DFT results

Within DFT-HSE06, Pt(Co) in cubic UCo (space group I2_13, No. 199) (1 out of 16) is found to have a computed gap between the highest occupied and lowest unoccupied levels of 0.000 eV.